- BPSG with an atomic ratio B:P:Si = 3:2:14 (modeled as Si28B6P4O75), one He atom, at one cell's bottleneck, in a ring of 5 Si, 1 B, 1 P and 7 O atoms, centred 2.16 Å from the nearest atom of the undisturbed glass, closest contact He to O 2.31 Å: PBE0-D3(BJ) on r²SCAN+rVV10 geometries (remark: not checked against measurements; the glass is a bond-switching model) barrier to permeation (highest point of the easiest path through the glass, relative to the free gas) 0.18 eV, barrier to diffusion (highest point of the easiest path through the glass, relative to the lowest site) 0.23 eV
- solid Ti(dme)Cl4, molecular crystal, space group I-42d, 4 formula units per primitive cell: rev-vdW-DF2 mean Ti-Cl bond length 2.274 Å, mean Ti-O bond length 2.195 Å, shortest intermolecular Cl-H contact 2.73 Å, shortest intermolecular Cl-Cl contact 3.46 Å, shortest intermolecular Cl-C contact 3.55 Å
- amorphous InGaZnO_x (In/Ga/Zn molar ratio 1/4/1), Ga atom (neighbours O at 1.84, 1.85 and 1.87 Å; H at 1.55 Å; nearest metal Zn at 2.94 Å; 1.55 Å from the defect) at interstitial H (charge -1; as H on metal; nearest metals Ga at 1.5 Å, Zn at 1.7 Å, Ga at 2.9 Å, Ga at 3.3 Å and Ga at 3.4 Å): LAK ΔSCF on r²SCAN geometries (remark: not checked against measurements; a learned potential made the glass; usually not the lowest form at this charge; without the cell's charged background, about 0.2 eV higher per unit of positive charge) core-level Ga 2p binding-energy shift (relative to its element's mean in the defect-free film) -0.24 eV
- Si, oxygen–vacancy defect pair (O(i)–V(Si)), charge +1, spin 1/2, about C2v symmetry, nucleus: Si with 4 Si at 2.33 to 2.38 Å, 2.33 Å from the atom with the most spin, mean of 2 alike: HSE06 (remark: the isotropic part lacks core polarization) principal ²⁹Si hyperfine value (smallest in size) 6.33 MHz, principal ²⁹Si hyperfine value (middle in size) 7.29 MHz, principal ²⁹Si hyperfine value (largest in size) 9.34 MHz